Simulation summary

At the r²SCAN level, LaPtGe [I41md] shows an a-axis CTE at 300 K of 12.0 ×10⁻⁶ K⁻¹, an axial thermal expansivity (1/b)(db/dT) at 300 K of 12.0 ×10⁻⁶ K⁻¹ and an α<sub>c</sub>(300 K) of 4.8 ×10⁻⁶ K⁻¹.
According to r²SCAN, V3GeC [Cmcm] has an a-axis CTE at 300 K of -1.4 ×10⁻⁶ K⁻¹, an axial thermal expansivity (1/b)(db/dT) at 300 K of 21.0 ×10⁻⁶ K⁻¹ and an α<sub>c</sub>(300 K) of 6.0 ×10⁻⁶ K⁻¹.
At the r²SCAN level, Ca<sub>5</sub>Ga<sub>3</sub> [No. 140] shows an a-axis CTE at 300 K of 14.1 ×10⁻⁶ K⁻¹, an axial thermal expansivity (1/b)(db/dT) at 300 K of 14.1 ×10⁻⁶ K⁻¹ and an α<sub>c</sub>(300 K) of 26.0 ×10⁻⁶ K⁻¹.
According to r²SCAN, WC-type molybdenum mononitride [No. 187] has an a-axis CTE at 300 K of 6.2 ×10⁻⁶ K⁻¹, an axial thermal expansivity (1/b)(db/dT) at 300 K of 6.2 ×10⁻⁶ K⁻¹ and an α<sub>c</sub>(300 K) of 11.0 ×10⁻⁶ K⁻¹.
At the r²SCAN level, SrGd<sub>2</sub>O<sub>4</sub> [No. 62] shows an a-axis CTE at 300 K of 18.3 ×10⁻⁶ K⁻¹, an axial thermal expansivity (1/b)(db/dT) at 300 K of 8.2 ×10⁻⁶ K⁻¹ and an α<sub>c</sub>(300 K) of 7.9 ×10⁻⁶ K⁻¹.
According to r²SCAN, GdCu<sub>2</sub>O<sub>4</sub> [No. 15] has an a-axis CTE at 300 K of 8.7 ×10⁻⁶ K⁻¹, an axial thermal expansivity (1/b)(db/dT) at 300 K of 5.3 ×10⁻⁶ K⁻¹ and an α<sub>c</sub>(300 K) of 7.7 ×10⁻⁶ K⁻¹.
According to r²SCAN, BaZn<sub>2</sub>Sn<sub>2</sub> [No. 129] has an a-axis CTE at 300 K of 21.0 ×10⁻⁶ K⁻¹, an axial thermal expansivity (1/b)(db/dT) at 300 K of 21.0 ×10⁻⁶ K⁻¹ and an α<sub>c</sub>(300 K) of 11.7 ×10⁻⁶ K⁻¹.
According to r²SCAN, EuFe<sub>2</sub>As<sub>2</sub> (europium iron arsenide) [No. 139] has an a-axis CTE at 300 K of 14.2 ×10⁻⁶ K⁻¹, an axial thermal expansivity (1/b)(db/dT) at 300 K of 14.2 ×10⁻⁶ K⁻¹ and an α<sub>c</sub>(300 K) of 15.8 ×10⁻⁶ K⁻¹.
At the r²SCAN level, Ta<sub>5</sub>Ga<sub>3</sub> [No. 140] shows an a-axis CTE at 300 K of 6.2 ×10⁻⁶ K⁻¹, an axial thermal expansivity (1/b)(db/dT) at 300 K of 6.2 ×10⁻⁶ K⁻¹ and an α<sub>c</sub>(300 K) of 9.7 ×10⁻⁶ K⁻¹.
At the r²SCAN level, LaRhGe<sub>2</sub> [No. 63] shows an a-axis CTE at 300 K of 13.2 ×10⁻⁶ K⁻¹, an axial thermal expansivity (1/b)(db/dT) at 300 K of 6.2 ×10⁻⁶ K⁻¹ and an α<sub>c</sub>(300 K) of 10.7 ×10⁻⁶ K⁻¹.
According to r²SCAN, LaFeSi [No. 129] has an a-axis CTE at 300 K of 9.7 ×10⁻⁶ K⁻¹, an axial thermal expansivity (1/b)(db/dT) at 300 K of 9.7 ×10⁻⁶ K⁻¹ and an α<sub>c</sub>(300 K) of 13.0 ×10⁻⁶ K⁻¹.
At the r2SCAN+rVV10 level, Mg2TeSe [I-42d] shows an a-axis CTE at 300 K of 5.5 ×10⁻⁶ K⁻¹, an axial thermal expansivity (1/b)(db/dT) at 300 K of 5.5 ×10⁻⁶ K⁻¹ and an α<sub>c</sub>(300 K) of 5.6 ×10⁻⁶ K⁻¹.
At the r²SCAN level, La<sub>4</sub>CuO<sub>7</sub> [No. 12] shows an a-axis CTE at 300 K of 9.2 ×10⁻⁶ K⁻¹, an axial thermal expansivity (1/b)(db/dT) at 300 K of 10.1 ×10⁻⁶ K⁻¹ and an α<sub>c</sub>(300 K) of 16.0 ×10⁻⁶ K⁻¹.
At the r2SCAN+rVV10 level, cristobalite-like germanium diselenide [No. 122] shows an a-axis CTE at 300 K of 15.1 ×10⁻⁶ K⁻¹, an axial thermal expansivity (1/b)(db/dT) at 300 K of 15.1 ×10⁻⁶ K⁻¹ and an α<sub>c</sub>(300 K) of 4.6 ×10⁻⁶ K⁻¹. When GeSe2 (amorphous) is measured, the linear thermal expansion coefficient is 15.7 10⁻⁶/K.
According to r²SCAN, Mg2B24C [P-4n2] has an a-axis CTE at 300 K of 3.5 ×10⁻⁶ K⁻¹, an axial thermal expansivity (1/b)(db/dT) at 300 K of 3.5 ×10⁻⁶ K⁻¹ and an α<sub>c</sub>(300 K) of 5.2 ×10⁻⁶ K⁻¹.
According to r²SCAN, Mn<sub>5</sub>Ge<sub>3</sub> [No. 193] has an a-axis CTE at 300 K of 14.6 ×10⁻⁶ K⁻¹, an axial thermal expansivity (1/b)(db/dT) at 300 K of 14.6 ×10⁻⁶ K⁻¹ and an α<sub>c</sub>(300 K) of 27.0 ×10⁻⁶ K⁻¹.
At the r2SCAN+rVV10 level, orthorhombic silicon diselenide [No. 72] shows an a-axis CTE at 300 K of -12.7 ×10⁻⁶ K⁻¹, an axial thermal expansivity (1/b)(db/dT) at 300 K of 97.0 ×10⁻⁶ K⁻¹ and an α<sub>c</sub>(300 K) of 5.5 ×10⁻⁶ K⁻¹.
At the r²SCAN level, marcasite-type RuSb2 [Pnnm] shows an a-axis CTE at 300 K of 6.8 ×10⁻⁶ K⁻¹, an axial thermal expansivity (1/b)(db/dT) at 300 K of 6.7 ×10⁻⁶ K⁻¹ and an α<sub>c</sub>(300 K) of 8.1 ×10⁻⁶ K⁻¹.
At the r²SCAN level, Fe<sub>3</sub>Co<sub>4</sub>Al [No. 123] shows an a-axis CTE at 300 K of 8.4 ×10⁻⁶ K⁻¹, an axial thermal expansivity (1/b)(db/dT) at 300 K of 8.4 ×10⁻⁶ K⁻¹ and an α<sub>c</sub>(300 K) of 8.7 ×10⁻⁶ K⁻¹.
According to r²SCAN, SrTa<sub>4</sub>O<sub>11</sub> [No. 182] has an a-axis CTE at 300 K of 8.0 ×10⁻⁶ K⁻¹, an axial thermal expansivity (1/b)(db/dT) at 300 K of 8.0 ×10⁻⁶ K⁻¹ and an α<sub>c</sub>(300 K) of -1.7 ×10⁻⁶ K⁻¹.
According to r²SCAN, ZnS (zinc sulfide) [No. 156] has an a-axis CTE at 300 K of 7.6 ×10⁻⁶ K⁻¹, an axial thermal expansivity (1/b)(db/dT) at 300 K of 7.6 ×10⁻⁶ K⁻¹ and an α<sub>c</sub>(300 K) of 7.0 ×10⁻⁶ K⁻¹. In experiments on ZnS (hexagonal, P63mc), the linear thermal expansion coefficient is 6.5 10⁻⁶/K (in the basal plane). In experiments on ZnS (α (hexagonal), P63mc), the linear thermal expansion coefficient is 4.59 10⁻⁶/K (single crystal, along c).
At the r²SCAN level, Sr<sub>2</sub>NbN<sub>3</sub> [No. 15] shows an a-axis CTE at 300 K of 3.8 ×10⁻⁶ K⁻¹, an axial thermal expansivity (1/b)(db/dT) at 300 K of 12.2 ×10⁻⁶ K⁻¹ and an α<sub>c</sub>(300 K) of 12.6 ×10⁻⁶ K⁻¹.
At the r²SCAN level, CaBe<sub>2</sub>N<sub>2</sub> [No. 140] shows an a-axis CTE at 300 K of 2.2 ×10⁻⁶ K⁻¹, an axial thermal expansivity (1/b)(db/dT) at 300 K of 2.2 ×10⁻⁶ K⁻¹ and an α<sub>c</sub>(300 K) of 27.0 ×10⁻⁶ K⁻¹.
According to r²SCAN, BaY<sub>2</sub>O<sub>4</sub> (barium yttrium oxide) [No. 62] has an a-axis CTE at 300 K of 11.9 ×10⁻⁶ K⁻¹, an axial thermal expansivity (1/b)(db/dT) at 300 K of 8.4 ×10⁻⁶ K⁻¹ and an α<sub>c</sub>(300 K) of 8.4 ×10⁻⁶ K⁻¹. In experiments on it, the linear thermal expansion coefficient is 10.8 10⁻⁶/K (298 to 1273 K).